When interstitial Au in 4H-SiC (space group P63mc) (net spin 1 μB at charge +2 and 0 μB at charge +1, in a metastable form at charge +1) is calculated with HISS (remark: such values missed their lab check), the Franck–Condon energy EFC in final charge state +2, from the ground-state geometry of initial charge state +1 is 0.34 eV, the Huang–Rhys factor for lattice relaxation after the charge-state change +1 → +2, evaluated in charge state +2 is 8.3, the effective vibrational energy ħΩ of the charge +2 state along the +2/+1 configuration coordinate is 34 meV, the Franck–Condon energy EFC in final charge state +1, from the ground-state geometry of initial charge state +2 is 0.35 eV, the Huang–Rhys factor for lattice relaxation after the charge-state change +2 → +1, evaluated in charge state +1 is 8.3 and the effective vibrational energy ħΩ of the charge +1 state along the +2/+1 configuration coordinate is 34 meV.
We ran DD-r2SCAN on the point defect F_O in quartz (silica) (space group P3_221, no. 154) (net spin 1 μB at charge 0 and 0 μB at charge -1, in a metastable form at charge 0) (remark: one charge is never the lowest (negative U); it has rearranged away from the named sites; such values missed their lab check) and found that its Franck–Condon energy EFC in final charge state 0, from the ground-state geometry of initial charge state -1 is 3.15 eV and its Franck–Condon energy EFC in final charge state -1, from the ground-state geometry of initial charge state 0 is 3.18 eV.
When the point defect P_N in β-silicon nitride (on the N site with 3 Si neighbours at a mean 1.73 Å, net spin 1 μB at charge +1 and 0 μB at charge 0, in a metastable form at charge 0) is calculated with HSE06 (remark: one charge is never the lowest (negative U); such values missed their lab check), the Franck–Condon energy EFC in final charge state +1, from the ground-state geometry of initial charge state 0 is 0.75 eV, the Huang–Rhys factor for lattice relaxation after the charge-state change 0 → +1, evaluated in charge state +1 is 10, the effective vibrational energy ħΩ of the charge +1 state along the +1/0 configuration coordinate is 63 meV, the Franck–Condon energy EFC in final charge state 0, from the ground-state geometry of initial charge state +1 is 0.80 eV, the Huang–Rhys factor for lattice relaxation after the charge-state change +1 → 0, evaluated in charge state 0 is 11 and the effective vibrational energy ħΩ of the charge 0 state along the +1/0 configuration coordinate is 66 meV.
We ran HISS on the point defect Si_N in 2H-aluminum nitride (net spin 1 μB at charge +4 and 2 μB at charge +3) (remark: it has rearranged away from the named sites; one charge is never the lowest (negative U); an unsure charge correction; such values missed their lab check) and found that its Franck–Condon energy EFC in final charge state +4, from the ground-state geometry of initial charge state +3 is 1.45 eV and its Franck–Condon energy EFC in final charge state +3, from the ground-state geometry of initial charge state +4 is 2.17 eV.
We ran DD-r2SCAN on Si_Ga-Vac_O in IGZO (space group P2/m, no. 10) (with its cations ordered, on the O site with 1 Ga + 3 In neighbours at a mean 2.15 Å, net spin 0 μB at charge +3 and 1 μB at charge +2) (remark: one charge is never the lowest (negative U); the pair isn't bound at some charges; such values missed their lab check) and found that its Franck–Condon energy EFC in final charge state +3, from the ground-state geometry of initial charge state +2 is 1.07 eV, its Huang–Rhys factor for lattice relaxation after the charge-state change +2 → +3, evaluated in charge state +3 is 41, its effective vibrational energy ħΩ of the charge +3 state along the +3/+2 configuration coordinate is 22 meV, its effective vibrational energy ħΩ of the charge +2 state along the +3/+2 configuration coordinate is 20 meV and its PL band width W(0 K) for hole capture by the +2 state is 0.46 eV.
When N on O's site in monoclinic HfO2 (space group P21/c) (on the O site with 3 Hf neighbours at a mean 2.08 Å, net spin 1 μB at charge +4 and 0 μB at charge +3, in a metastable form at charge +4) is calculated with HISS (remark: it has rearranged away from the named sites; one charge is never the lowest (negative U); such values missed their lab check), the Franck–Condon energy EFC in final charge state +4, from the ground-state geometry of initial charge state +3 is 1.50 eV, the Huang–Rhys factor for lattice relaxation after the charge-state change +3 → +4, evaluated in charge state +4 is 37, the effective vibrational energy ħΩ of the charge +4 state along the +4/+3 configuration coordinate is 37 meV, the Franck–Condon energy EFC in final charge state +3, from the ground-state geometry of initial charge state +4 is 1.49 eV, the Huang–Rhys factor for lattice relaxation after the charge-state change +4 → +3, evaluated in charge state +3 is 38 and the effective vibrational energy ħΩ of the charge +3 state along the +4/+3 configuration coordinate is 35 meV.
We ran r2SCAN on the point defect Vac_P in zinc-blende indium phosphide (net spin 0 μB at charge +3 and 1 μB at charge +2) (remark: one charge is never the lowest (negative U); such values missed their lab check) and found that its Franck–Condon energy EFC in final charge state +3, from the ground-state geometry of initial charge state +2 is 0.49 eV, its Huang–Rhys factor for lattice relaxation after the charge-state change +2 → +3, evaluated in charge state +3 is 53, its effective vibrational energy ħΩ of the charge +3 state along the +3/+2 configuration coordinate is 9 meV, its Franck–Condon energy EFC in final charge state +2, from the ground-state geometry of initial charge state +3 is 0.46 eV, its Huang–Rhys factor for lattice relaxation after the charge-state change +3 → +2, evaluated in charge state +2 is 51 and its effective vibrational energy ħΩ of the charge +2 state along the +3/+2 configuration coordinate is 9 meV.
We ran HSE06 on Cu on In's site in bixbyite In2O3 (space group Ia-3) (on the In site with 6 O neighbours at a mean 2.19 Å, net spin 2 μB at charge 0 and 1 μB at charge -1, in a metastable form at charge 0) (remark: such values missed their lab check) and found that its Franck–Condon energy EFC in final charge state 0, from the ground-state geometry of initial charge state -1 is 0.86 eV, its Huang–Rhys factor for lattice relaxation after the charge-state change -1 → 0, evaluated in charge state 0 is 21, its effective vibrational energy ħΩ of the charge 0 state along the 0/-1 configuration coordinate is 35 meV, its Franck–Condon energy EFC in final charge state -1, from the ground-state geometry of initial charge state 0 is 0.98 eV, its Huang–Rhys factor for lattice relaxation after the charge-state change 0 → -1, evaluated in charge state -1 is 28 and its effective vibrational energy ħΩ of the charge -1 state along the 0/-1 configuration coordinate is 31 meV.
We ran HISS on B_Ga-Vac_Ga in wurtzite gallium nitride (space group P6_3mc, no. 186) (net spin 2 μB at charge +1 and 3 μB at charge 0) (remark: the same atoms are lower as another defect; may be a broken-symmetry spin state; the spin is unsure; such values missed their lab check) and found that its Franck–Condon energy EFC in final charge state +1, from the ground-state geometry of initial charge state 0 is 0.71 eV, its Huang–Rhys factor for lattice relaxation after the charge-state change 0 → +1, evaluated in charge state +1 is 17, its effective vibrational energy ħΩ of the charge +1 state along the +1/0 configuration coordinate is 36 meV, its Franck–Condon energy EFC in final charge state 0, from the ground-state geometry of initial charge state +1 is 0.63 eV, its Huang–Rhys factor for lattice relaxation after the charge-state change +1 → 0, evaluated in charge state 0 is 15 and its effective vibrational energy ħΩ of the charge 0 state along the +1/0 configuration coordinate is 36 meV.
We ran HSE06 on the point defect Ni_Ge in diamond-cubic germanium (net spin 2 μB at charge 0 and 1 μB at charge -1) (remark: the spin is unsure; from an extrapolated curve; such values missed their lab check) and found that its Franck–Condon energy EFC in final charge state 0, from the ground-state geometry of initial charge state -1 is 0.14 eV and its Huang–Rhys factor for lattice relaxation after the charge-state change -1 → 0, evaluated in charge state 0 is 19.
We ran HISS on B_Si-Ni_i in silicon-I (net spin 1 μB at charge 0 and 0 μB at charge -1) (remark: such values missed their lab check) and found that its Franck–Condon energy EFC in final charge state 0, from the ground-state geometry of initial charge state -1 is 0.21 eV, its Huang–Rhys factor for lattice relaxation after the charge-state change -1 → 0, evaluated in charge state 0 is 10, its effective vibrational energy ħΩ of the charge 0 state along the 0/-1 configuration coordinate is 20 meV, its Franck–Condon energy EFC in final charge state -1, from the ground-state geometry of initial charge state 0 is 0.16 eV, its Huang–Rhys factor for lattice relaxation after the charge-state change 0 → -1, evaluated in charge state -1 is 7.9 and its effective vibrational energy ħΩ of the charge -1 state along the 0/-1 configuration coordinate is 20 meV.
When the point defect Ru_i in sapphire (aluminum oxide) (net spin 1 μB at charge +3 and 0 μB at charge +2, in a metastable form at charge +2) is calculated with HISS (remark: such values missed their lab check), the Franck–Condon energy EFC in final charge state +3, from the ground-state geometry of initial charge state +2 is 1.14 eV, the Huang–Rhys factor for lattice relaxation after the charge-state change +2 → +3, evaluated in charge state +3 is 13, the effective vibrational energy ħΩ of the charge +3 state along the +3/+2 configuration coordinate is 79 meV, the Franck–Condon energy EFC in final charge state +2, from the ground-state geometry of initial charge state +3 is 1.16 eV, the Huang–Rhys factor for lattice relaxation after the charge-state change +3 → +2, evaluated in charge state +2 is 13 and the effective vibrational energy ħΩ of the charge +2 state along the +3/+2 configuration coordinate is 80 meV.
We ran HSE06 on the point defect Os_C in carbon (space group Fd-3m, no. 227) (net spin 1 μB at charge +1 and 0 μB at charge 0) (remark: such values missed their lab check) and found that its Franck–Condon energy EFC in final charge state +1, from the ground-state geometry of initial charge state 0 is 0.05 eV, its Huang–Rhys factor for lattice relaxation after the charge-state change 0 → +1, evaluated in charge state +1 is 0.50, its effective vibrational energy ħΩ of the charge +1 state along the +1/0 configuration coordinate is 92 meV, its Franck–Condon energy EFC in final charge state 0, from the ground-state geometry of initial charge state +1 is 0.05 eV, its Huang–Rhys factor for lattice relaxation after the charge-state change +1 → 0, evaluated in charge state 0 is 0.52 and its effective vibrational energy ħΩ of the charge 0 state along the +1/0 configuration coordinate is 98 meV.
When the point defect Hg_Ga in beta-gallium(III) oxide (on the Ga site with 6 O neighbours at a mean 2.00 Å, net spin 1 μB at charge 0 and 0 μB at charge -1) is calculated with HISS (remark: such values missed their lab check), the Franck–Condon energy EFC in final charge state 0, from the ground-state geometry of initial charge state -1 is 1.07 eV, the Huang–Rhys factor for lattice relaxation after the charge-state change -1 → 0, evaluated in charge state 0 is 32, the effective vibrational energy ħΩ of the charge 0 state along the 0/-1 configuration coordinate is 27 meV, the Franck–Condon energy EFC in final charge state -1, from the ground-state geometry of initial charge state 0 is 1.21 eV, the Huang–Rhys factor for lattice relaxation after the charge-state change 0 → -1, evaluated in charge state -1 is 39 and the effective vibrational energy ħΩ of the charge -1 state along the 0/-1 configuration coordinate is 26 meV.
When a vacancy of Zn in wurtzite ZnO (space group P63mc) (net spin 2 μB at charge 0 and 1 μB at charge -1) is calculated with HISS (remark: such values missed their lab check), the Franck–Condon energy EFC in final charge state 0, from the ground-state geometry of initial charge state -1 is 0.91 eV, the Huang–Rhys factor for lattice relaxation after the charge-state change -1 → 0, evaluated in charge state 0 is 29, the effective vibrational energy ħΩ of the charge 0 state along the 0/-1 configuration coordinate is 27 meV, the Franck–Condon energy EFC in final charge state -1, from the ground-state geometry of initial charge state 0 is 1.08 eV, the Huang–Rhys factor for lattice relaxation after the charge-state change 0 → -1, evaluated in charge state -1 is 29 and the effective vibrational energy ħΩ of the charge -1 state along the 0/-1 configuration coordinate is 33 meV.
When Cu on Hf's site in HfZrO4 (space group Pc) (net spin 3 μB at charge 0 and 2 μB at charge -1) is calculated with HSE06 (remark: the same atoms are lower as another defect; the spin is unsure; such values missed their lab check), the Franck–Condon energy EFC in final charge state 0, from the ground-state geometry of initial charge state -1 is 1.11 eV, the Huang–Rhys factor for lattice relaxation after the charge-state change -1 → 0, evaluated in charge state 0 is 35, the effective vibrational energy ħΩ of the charge 0 state along the 0/-1 configuration coordinate is 27 meV, the Franck–Condon energy EFC in final charge state -1, from the ground-state geometry of initial charge state 0 is 1.17 eV, the Huang–Rhys factor for lattice relaxation after the charge-state change 0 → -1, evaluated in charge state -1 is 34 and the effective vibrational energy ħΩ of the charge -1 state along the 0/-1 configuration coordinate is 29 meV.
When the point defect Ni_Ga in zinc-blende gallium arsenide (net spin 3 μB at charge 0 and 2 μB at charge -1) is calculated with HSE06 (remark: such values missed their lab check), the Franck–Condon energy EFC in final charge state 0, from the ground-state geometry of initial charge state -1 is 0.15 eV, the Huang–Rhys factor for lattice relaxation after the charge-state change -1 → 0, evaluated in charge state 0 is 12, the effective vibrational energy ħΩ of the charge 0 state along the 0/-1 configuration coordinate is 12 meV and the effective vibrational energy ħΩ of the charge -1 state along the 0/-1 configuration coordinate is 12 meV.
When a vacancy of Si next to interstitial F in zinc-blende SiGe (space group F-43m) (an ordered alloy, net spin 2 μB at charge -1 and 1 μB at charge -2) is calculated with HISS (remark: the same atoms are lower as another defect; the spin is unsure; such values missed their lab check), the Franck–Condon energy EFC in final charge state -1, from the ground-state geometry of initial charge state -2 is 0.18 eV, the Huang–Rhys factor for lattice relaxation after the charge-state change -2 → -1, evaluated in charge state -1 is 16, the effective vibrational energy ħΩ of the charge -1 state along the -1/-2 configuration coordinate is 12 meV, the Franck–Condon energy EFC in final charge state -2, from the ground-state geometry of initial charge state -1 is 0.24 eV, the Huang–Rhys factor for lattice relaxation after the charge-state change -1 → -2, evaluated in charge state -2 is 19 and the effective vibrational energy ħΩ of the charge -2 state along the -1/-2 configuration coordinate is 13 meV.
We ran HISS on a vacancy of O in hexagonal La2O3 (space group P-3m1) (on the O site with 6 La neighbours at a mean 2.73 Å, net spin 0 μB at charge 0 and 1 μB at charge -1) (remark: one charge is never the lowest (negative U); from an extrapolated curve; such values missed their lab check) and found that its Franck–Condon energy EFC in final charge state -1, from the ground-state geometry of initial charge state 0 is 0.90 eV and its Huang–Rhys factor for lattice relaxation after the charge-state change 0 → -1, evaluated in charge state -1 is 26.
When Te on O's site in monoclinic ZrO2 (space group P21/c) (on the O site with 4 Zr neighbours at a mean 2.21 Å, net spin 0 μB at charge +4 and 1 μB at charge +3) is calculated with HISS (remark: it has rearranged away from the named sites; one charge is never the lowest (negative U); an unsure charge correction; such values missed their lab check), the Franck–Condon energy EFC in final charge state +4, from the ground-state geometry of initial charge state +3 is 1.68 eV, the Huang–Rhys factor for lattice relaxation after the charge-state change +3 → +4, evaluated in charge state +4 is 45, the effective vibrational energy ħΩ of the charge +4 state along the +4/+3 configuration coordinate is 34 meV, the Franck–Condon energy EFC in final charge state +3, from the ground-state geometry of initial charge state +4 is 1.42 eV, the Huang–Rhys factor for lattice relaxation after the charge-state change +4 → +3, evaluated in charge state +3 is 46 and the effective vibrational energy ħΩ of the charge +3 state along the +4/+3 configuration coordinate is 27 meV.